crystal  space group  case  functional  remark  result
Mg3RhCu2In3  P-62m  (10-10) surface, 6.6 Å film  HISS  -  calculated bandgap 0.00 eV
monoclinic ordered Hf₀.₈Zr₀.₂S₀.₈Se₁.₂  Cm  two-dimensional structure, 2-layer slab  r2SCAN+D3(BJ)  -  mean nearest-neighbour distance 2.590 angstrom; out-of-plane distance between the outermost atoms 9.340 angstrom; mean interlayer distance 6.122 angstrom
monoclinic In₂ScYN₄  P2₁/m  (010) slab, 5.0-Å-thick slab  PBEsol  -  electron affinity 3.31 eV
SrPt6Ga4  P-6m2  -  MS1  -  DOS within ~0.4 eV of EF 0.358 states/eV per atom
cubic PoO₂  Fm3̄m  bismuth-on-polonium substitution, 1 out of 16  r2SCAN+rVV10  -  net magnetic moment of the simulation cell (spin only) 1 Bohr magnetons; maximum local spin moment 0.159 Bohr magnetons
MgLa3Al2  P-3m1  neutral Al vacancy (site 3 of 3), 48-atom cell, from the pure elements  HSE06  doubtful: it includes the strain energy of another functional's geometry  formation energy 1.86 eV
rhombohedral Cu₂NiIrSc₄  R3̄m  cobalt-on-nickel substitution, 1 out of 4  PBEsol  -  DOS within ~0.4 eV of EF 0.672 states/eV per atom
hexagonal SnY₂C  P6₃/mmc  (101̄0) slab, 6.2-Å-thick slab  PBEsol  -  workfunction 3.46 eV
NaLiZnSe2  C2/m  (110) surface, 11.4 Å film  HISS  -  calculated bandgap 3.22 eV
orthorhombic GaMg  Cmcm  -  r²SCAN  -  DOS within ~0.2 eV of EF 0.292 states/eV per atom; average band velocity magnitude at EF 10.10 10⁵ m/s
monoclinic AlGaBAs₃  Cm  (010) slab, 7.5-Å-thick slab  r²SCAN  -  E_vac − E_VBM 5.30 eV
CaY2GaO  P4/mmm  -  r²SCAN  -  mean atomic volume 20.8 A^3/atom
rhombohedral SnMgO₃  R3c  (112̄0) slab, 5.3-Å-thick slab  LDA  -  E_vac − E_VBM 6.44 eV
monoclinic BiSn₂Sb₃Te₈  Cm  neutral vacancy on the tellurium sublattice (site 5 of 8), 42-atom supercell  HSE06  -  calculated highest occupied to lowest unoccupied eigenvalue gap 0.123 eV
tetragonal GaInCuAgSe₄  I4̄  cadmium-on-copper substitution, 1 out of 4  SevenNet-l3i5 (machine-learned potential)  -  energy of substitution -0.54 eV
Rb2NiBr5  I4mm  Ba substituting for Rb, 1 in 8  PBEsol  -  net magnetic moment of the simulation cell (spin only) 3 Bohr magnetons; maximum local spin moment 0.514 Bohr magnetons